Calculated properties

Formula; Space group; Functional; Formation energy [eV atom⁻¹]
In6Au3Sr; P21/m, no. 11; r2SCAN; -0.40
PaTl3I2Br6; C2/m, no. 12; r2SCAN+rVV10; -1.14
InRuNiMg; F-43m, no. 216; r2SCAN; -0.09
ordered MgIn0.8Al0.2; P4/mmm, no. 123; r2SCAN; -0.06
Rh9MoNb2; P4/mmm, no. 123; r2SCAN; -0.45
CrCaRb2Cl6; I4/mmm, no. 139; r2SCAN+U+rVV10; -2.15
Tl2ZnMnBr6; I4; r2SCAN+U+rVV10; -1.02
TiV6Al; Amm2; r2SCAN; -0.13
GdRu2CP; Cmcm; r2SCAN; -0.75
KPtSn3; I4mm; r2SCAN; -0.40
Y2Zr4Al3C3; C2/c; r2SCAN; -0.72
Pt3Y8PTe4; R-3m, no. 166; r2SCAN+rVV10; -1.48